Q: What does r²SCAN+rVV10 give for Tl2AgPbBr6 (P21/c)?
A: The Tl 6s orbital occupancy per atom is 2.0, the band center ε_6s − E_F of occupied Tl states is -3.72 eV, the Tl 6p orbital occupancy per atom is 0.8, the Ag 4d orbital occupancy per atom is 9.7, the band center ε_4d − E_F of occupied Ag states is -3.06 eV and the Pb 6s orbital occupancy per atom is 1.8.

Q: What does r2SCAN meta-GGA give for La5Sc4In4 (I4/m)?
A: The In 5s orbital occupancy per atom is 1.2, the band center ε_5s − E_F of occupied In states is -5.42 eV, the In 5p orbital occupancy per atom is 2.6 and the band center ε_5p − E_F of occupied In states is -1.24 eV.

Task: estimate the r2SCAN meta-GGA result for SrPd2ZnGa (I-4m2).
Answer: Ga 4p orbital occupancy per atom 2.5 and band center ε_4p − E_F of occupied Ga states -2.93 eV

Q: What does r2SCAN meta-GGA give for La3MgIn (Cmcm)?
A: The La 5d orbital occupancy per atom is 2.4, the band center ε_5d − E_F of occupied La states is -1.19 eV, the La 4f orbital occupancy per atom is 0.1, the band center ε_4f − E_F of occupied La states is -0.74 eV, the In 5s orbital occupancy per atom is 1.2 and the band center ε_5s − E_F of occupied In states is -5.34 eV.

Task: estimate the r2SCAN meta-GGA result for Ca3Ag4Si4 (Immm).
Answer: Ag 4d orbital occupancy per atom 9.8, band center ε_4d − E_F of occupied Ag states -5.41 eV, Si 3p orbital occupancy per atom 3.6 and band center ε_3p − E_F of occupied Si states -2.51 eV

Q: What does r2SCAN meta-GGA give for CaLaPtCu (Amm2)?
A: The La 5d orbital occupancy per atom is 2.3, the band center ε_5d − E_F of occupied La states is -2.43 eV, the La 4f orbital occupancy per atom is 0.2, the band center ε_4f − E_F of occupied La states is -2.22 eV, the Pt 5d orbital occupancy per atom is 9.1 and the band center ε_5d − E_F of occupied Pt states is -3.44 eV.

Q: What does r2SCAN meta-GGA give for Ca5Zn2Sn5 (Immm)?
A: The Zn 3d orbital occupancy per atom is 10, the band center ε_3d − E_F of occupied Zn states is -7.54 eV, the Sn 5s orbital occupancy per atom is 1.7, the band center ε_5s − E_F of occupied Sn states is -7.23 eV, the Sn 5p orbital occupancy per atom is 3.8 and the band center ε_5p − E_F of occupied Sn states is -2.03 eV.

Q: What does r²SCAN+U give for KNpO3 (Pnma)?
A: The O 2p orbital occupancy per atom is 4.6 and the DOS-weighted average of E − E_VBM over occupied O 2p states is -2.96 eV.

Q: What does r²SCAN+rVV10 give for SrCaY2Te4 (P2/m)?
A: The Y 4d orbital occupancy per atom is 2.2, the Te 5s orbital occupancy per atom is 1.7, the band center ε_5s − E_F of occupied Te states is -12.61 eV, the Te 5p orbital occupancy per atom is 4.9 and the band center ε_5p − E_F of occupied Te states is -4.24 eV.

Q: What does r2SCAN meta-GGA give for Ca3PdPt2 (Cmmm)?
A: The Pd 4d orbital occupancy per atom is 9.7, the band center ε_4d − E_F of occupied Pd states is -2.51 eV, the Pt 5d orbital occupancy per atom is 9.5 and the band center ε_5d − E_F of occupied Pt states is -2.55 eV.

Q: What does r2SCAN meta-GGA give for Mg2Au3Bi (P4/mmm)?
A: The Au 5d orbital occupancy per atom is 9.8, the band center ε_5d − E_F of occupied Au states is -4.83 eV, the Bi 6s orbital occupancy per atom is 2.0, the band center ε_6s − E_F of occupied Bi states is -11.02 eV, the Bi 6p orbital occupancy per atom is 3.4 and the band center ε_6p − E_F of occupied Bi states is -3.37 eV.

Q: What does r2SCAN meta-GGA give for HfRh5P (P4/mmm)?
A: The Hf 5d orbital occupancy per atom is 2.9, the band center ε_5d − E_F of occupied Hf states is -2.76 eV, the Rh 4d orbital occupancy per atom is 8.2, the band center ε_4d − E_F of occupied Rh states is -2.64 eV, the P 3p orbital occupancy per atom is 3.4 and the band center ε_3p − E_F of occupied P states is -5.33 eV.

Task: estimate the r2SCAN meta-GGA result for tetragonal Mo5Si3 (I4/mcm).
Answer: Mo 4d orbital occupancy per atom 5.4, band center ε_4d − E_F of occupied Mo states -3.08 eV, Si 3p orbital occupancy per atom 2.7 and band center ε_3p − E_F of occupied Si states -4.50 eV

Task: estimate the r2SCAN meta-GGA result for Na2TiSi4O11·2H2O (P21/c).
Answer: O 2p orbital occupancy per atom 5.1 and DOS-weighted average of E − E_VBM over occupied O 2p states -2.61 eV

Task: estimate the r2SCAN meta-GGA result for BaIr2Zn (R-3m).
Answer: Ba 5p orbital occupancy per atom 6.0, band center ε_5p − E_F of occupied Ba states -13.77 eV, Ir 5d orbital occupancy per atom 8.3, band center ε_5d − E_F of occupied Ir states -2.74 eV, Zn 3d orbital occupancy per atom 9.9 and band center ε_3d − E_F of occupied Zn states -7.39 eV

Q: What does r²SCAN+U give for Li3Cr2VO6 (C2/m)?
A: The Cr 3d orbital occupancy per atom is 4.1, the DOS-weighted average of E − E_VBM over occupied Cr 3d states is -2.99 eV, the V 3d orbital occupancy per atom is 3.2, the DOS-weighted average of E − E_VBM over occupied V 3d states is -2.46 eV, the O 2p orbital occupancy per atom is 5.1 and the DOS-weighted average of E − E_VBM over occupied O 2p states is -4.28 eV.

Task: estimate the r2SCAN meta-GGA result for Ti3NiRh2Ga3 (P-62m).
Answer: Ti 3d orbital occupancy per atom 2.8, band center ε_3d − E_F of occupied Ti states -2.13 eV, Ni 3d orbital occupancy per atom 8.8, band center ε_3d − E_F of occupied Ni states -2.21 eV, Rh 4d orbital occupancy per atom 8.3 and band center ε_4d − E_F of occupied Rh states -3.26 eV

Task: estimate the r2SCAN meta-GGA result for Fr3Y(AsO4)2 (P-3m1).
Answer: O 2p orbital occupancy per atom 5.0 and DOS-weighted average of E − E_VBM over occupied O 2p states -1.69 eV

Task: estimate the r2SCAN meta-GGA result for MgCu6Al6 (Immm).
Answer: Cu 3d orbital occupancy per atom 9.7, band center ε_3d − E_F of occupied Cu states -3.98 eV, Al 3p orbital occupancy per atom 2.6 and band center ε_3p − E_F of occupied Al states -4.04 eV

Task: estimate the r2SCAN meta-GGA result for NaCuTiSeS2 (Cmcm).
Answer: S 3p orbital occupancy per atom 4.8 and band center ε_3p − E_F of occupied S states -3.75 eV

Task: estimate the r²SCAN+rVV10 result for C14H11LiO4 (P-1).
Answer: H 1s orbital occupancy per atom 0.7, DOS-weighted average of E − E_VBM over occupied H 1s states -5.28 eV, C 2p orbital occupancy per atom 2.7, DOS-weighted average of E − E_VBM over occupied C 2p states -4.14 eV, O 2p orbital occupancy per atom 4.8 and DOS-weighted average of E − E_VBM over occupied O 2p states -3.21 eV

Q: What does r2SCAN meta-GGA give for Ti5Mo (P4/mmm)?
A: The Ti 3d orbital occupancy per atom is 2.9, the band center ε_3d − E_F of occupied Ti states is -1.14 eV, the Mo 4d orbital occupancy per atom is 5.6 and the band center ε_4d − E_F of occupied Mo states is -1.86 eV.

Task: estimate the r²SCAN+rVV10 result for C16H15NO5 (P21).
Answer: C 2p orbital occupancy per atom 2.6, DOS-weighted average of E − E_VBM over occupied C 2p states -5.51 eV, H 1s orbital occupancy per atom 0.7, DOS-weighted average of E − E_VBM over occupied H 1s states -6.15 eV, O 2p orbital occupancy per atom 4.3 and DOS-weighted average of E − E_VBM over occupied O 2p states -4.88 eV

Task: estimate the r2SCAN meta-GGA result for Au5Si2Bi2 (P-1).
Answer: Bi 6p orbital occupancy per atom 3.2 and band center ε_6p − E_F of occupied Bi states -3.33 eV

Task: estimate the r2SCAN meta-GGA result for Y12Co6Ga (Im-3).
Answer: Y 4d orbital occupancy per atom 2.1, band center ε_4d − E_F of occupied Y states -1.44 eV, Co 3d orbital occupancy per atom 7.9, band center ε_3d − E_F of occupied Co states -1.79 eV, Ga 4s orbital occupancy per atom 1.3 and band center ε_4s − E_F of occupied Ga states -5.82 eV

Q: What does r²SCAN+rVV10 give for C7H2Cl3N (P21/c)?
A: The C 2p orbital occupancy per atom is 2.6, the DOS-weighted average of E − E_VBM over occupied C 2p states is -4.80 eV, the H 1s orbital occupancy per atom is 0.7, the DOS-weighted average of E − E_VBM over occupied H 1s states is -5.83 eV, the N 2p orbital occupancy per atom is 3.2 and the DOS-weighted average of E − E_VBM over occupied N 2p states is -4.72 eV.

Q: What does r2SCAN meta-GGA give for Sr2Pd6ZnSi (C2/m)?
A: The Pd 4d orbital occupancy per atom is 9.5, the band center ε_4d − E_F of occupied Pd states is -2.78 eV, the Zn 3d orbital occupancy per atom is 10, the band center ε_3d − E_F of occupied Zn states is -7.14 eV, the Si 3p orbital occupancy per atom is 2.8 and the band center ε_3p − E_F of occupied Si states is -3.65 eV.

Task: estimate the r2SCAN meta-GGA result for HfPd3Ga2 (P-3m1).
Answer: Ga 4p orbital occupancy per atom 2.3 and band center ε_4p − E_F of occupied Ga states -3.72 eV

Q: What does r2SCAN meta-GGA give for NaIrTl2H6 (P-3m1)?
A: The H 1s orbital occupancy per atom is 1.2 and the DOS-weighted average of E − E_VBM over occupied H 1s states is -2.98 eV.

Q: What does r²SCAN+rVV10 give for RhAsS4 (C2/m)?
A: The Rh 4d orbital occupancy per atom is 7.8, the DOS-weighted average of E − E_VBM over occupied Rh 4d states is -2.72 eV, the As 4s orbital occupancy per atom is 1.6, the DOS-weighted average of E − E_VBM over occupied As 4s states is -11.86 eV, the As 4p orbital occupancy per atom is 2.7 and the S 3p orbital occupancy per atom is 4.4.

Task: estimate the r2SCAN meta-GGA result for Co3InN (Pm-3m).
Answer: Co 3d orbital occupancy per atom 7.8, band center ε_3d − E_F of occupied Co states -2.30 eV, In 5s orbital occupancy per atom 1.2, band center ε_5s − E_F of occupied In states -7.42 eV, In 5p orbital occupancy per atom 2.4 and band center ε_5p − E_F of occupied In states -4.15 eV

Task: estimate the r2SCAN meta-GGA result for Y4Fe3C5 (C2/m).
Answer: Y 4d orbital occupancy per atom 2.0, band center ε_4d − E_F of occupied Y states -2.69 eV, Fe 3d orbital occupancy per atom 6.7, band center ε_3d − E_F of occupied Fe states -2.34 eV, C 2p orbital occupancy per atom 3.3 and band center ε_2p − E_F of occupied C states -4.67 eV